Computed values

Within RPBE, S diffusion along the coincidence interface of Rh(111) with N-terminated TiN(111) (matched at 16:13 surface cells, rotated by 13.9°, TiN strained by -0.4% and -0.4%) (remark: the same calculation in r2SCAN missed its lab check; an idealized interface) is found to have an energy of S in the substitutional position above its ground-state configuration there of 0.02 eV and a ΔE(S_Rh–V_Rh) vs. the lowest-energy S configuration there of 0.00 eV.
Within r²SCAN, S diffusion along the Σ9 (114)[1-10] STGB in fcc Rh (remark: this method missed its lab check) is found to have an energy of S in the substitutional position above its ground-state configuration there of 0.00 eV, a ΔE(S_Rh–V_Rh) vs. the lowest-energy S configuration there of 0.74 eV and a relative stability of the S interstitial/interstitialcy (energy above the lowest-energy S state there) of 0.04 eV.
Within GGA-PBEsol, S diffusion along the coincidence interface of Cu(111) with bcc Ta(110) (matched at 14:10 surface cells, rotated by 10.2°, Ta strained by 3.1% and -2.7%) (remark: the same calculation in r2SCAN missed its lab check; an idealized interface) is found to have an energy of S in the substitutional position above its ground-state configuration there of 0.31 eV, a ΔE(S_Cu–V_Cu) vs. the lowest-energy S configuration there of 0.37 eV and a relative stability of the S interstitial/interstitialcy (energy above the lowest-energy S state there) of 0.00 eV.